Ni5GeAs2, slab cut parallel to the (001) plane, about 11 Å thick (on the ordered crystal's own axes), with P for the outermost As by DFT-HSE06 → D(E) averaged from about 0.2 eV below to about 0.2 eV above EF 0.341 states/eV per atom
GaRh2CaGe (I4mm, #107), (100)-oriented surface, 10.4 Å film by WC → D(E) averaged from about 0.2 eV below to about 0.2 eV above EF 0.560 states/eV per atom
Al2ZnTi3 (P4/mmm, #123), (101)-oriented surface, 10.8 Å film by DFT-r2SCAN → D(E) averaged from about 0.2 eV below to about 0.2 eV above EF 0.941 states/eV per atom
CaRhCoP2 (I-4m2), (100) surface, 5.8 Å film by optPBE-vdW → D(E) averaged from about 0.2 eV below to about 0.2 eV above EF 0.531 states/eV per atom, largest single-site spin moment (m_max) 0.000 μ_B
SnGe8C (R3m, #160) by SOGGA → D(E) averaged from about 0.2 eV below to about 0.2 eV above EF 0.106 states/eV per atom
TaZr2C2N (P3m1, #156), (11-20)-oriented surface, 9.7 Å film by DFT-HSE06 → D(E) averaged from about 0.2 eV below to about 0.2 eV above EF 0.271 states/eV per atom
Po (R-3m) by HSE12 → D(E) averaged from about 0.2 eV below to about 0.2 eV above EF 0.406 states/eV per atom, ⟨vF⟩ 21.97 10⁵ m/s
Zn2AuLaSi (Imm2, #44), (100)-oriented surface, 12.7 Å film by BEEF-vdW → D(E) averaged from about 0.2 eV below to about 0.2 eV above EF 0.483 states/eV per atom
inverse Heusler CoFe2Si (F-43m, #216), (110)-oriented surface, 3.9 Å film by PBEsol+SOC → D(E) averaged from about 0.2 eV below to about 0.2 eV above EF 0.992 states/eV per atom, largest single-site spin moment (m_max) 2.625 μ_B, maximum absolute m_orb over all atomic sites 0.070 μ_B
CaScCu2Ga2 (P-3m1), (11-20) surface, 8.6 Å film by r2SCAN+D3(BJ)-ATM → D(E) averaged from about 0.2 eV below to about 0.2 eV above EF 0.683 states/eV per atom
ZrGe (Pnma, #62), (001)-oriented surface, 10.7 Å film by DFT-HSE06 → D(E) averaged from about 0.2 eV below to about 0.2 eV above EF 0.371 states/eV per atom
Pt, slab cut parallel to the (111) plane, about 9 Å thick, with Pd for the outermost Pt by DFT (LDA) → D(E) averaged from about 0.2 eV below to about 0.2 eV above EF 2.066 states/eV per atom
Mo5NbTi (Fmm2, #42) by DFT-HSE06 → D(E) averaged from about 0.2 eV below to about 0.2 eV above EF 0.644 states/eV per atom
Ru3Ta, slab cut parallel to the (0001) plane, about 9 Å thick, with Rh for the outermost Ru by v2-sregTM → D(E) averaged from about 0.2 eV below to about 0.2 eV above EF 1.011 states/eV per atom
Cr5V (Cmmm, #65), (010)-oriented surface, 18.0 Å film by rev-vdW-DF2 → D(E) averaged from about 0.2 eV below to about 0.2 eV above EF 0.756 states/eV per atom
ZrScGe4 (Amm2, #38), (010)-oriented surface, 3.8 Å film by DFT-PBEsol → D(E) averaged from about 0.2 eV below to about 0.2 eV above EF 0.400 states/eV per atom
GaRhSr (P4/nmm, #129), (100)-oriented surface, 8.7 Å film by optB88-vdW (remark: doubtful) → D(E) averaged from about 0.2 eV below to about 0.2 eV above EF 0.524 states/eV per atom
GaMg2Ge (P21/m, #11), (010)-oriented surface, 6.0 Å film by DFT (LDA) → D(E) averaged from about 0.2 eV below to about 0.2 eV above EF 0.322 states/eV per atom
GaCaBa (P4/nmm, #129), (101)-oriented surface, 8.6 Å film by vdW-DF3-opt2 → D(E) averaged from about 0.2 eV below to about 0.2 eV above EF 1.598 states/eV per atom
AlIrLa (Pnma, #62), (010)-oriented surface, 6.4 Å film by optPBE-vdW → D(E) averaged from about 0.2 eV below to about 0.2 eV above EF 0.603 states/eV per atom
Y6Mg2C (C2/m, #12), (001)-oriented surface, 11.4 Å film by DFT-r2SCAN → D(E) averaged from about 0.2 eV below to about 0.2 eV above EF 1.482 states/eV per atom
MgNi (P63/mmc), (10-10) surface, 8.6 Å film by DFT-PBEsol → D(E) averaged from about 0.2 eV below to about 0.2 eV above EF 0.674 states/eV per atom
ZrCrB (P4/nmm), (001) surface, 6.7 Å film by DFT-r2SCAN → D(E) averaged from about 0.2 eV below to about 0.2 eV above EF 0.789 states/eV per atom
Zr3Pd2In (P4/mmm) by DFT-HSE06 → D(E) averaged from about 0.2 eV below to about 0.2 eV above EF 0.668 states/eV per atom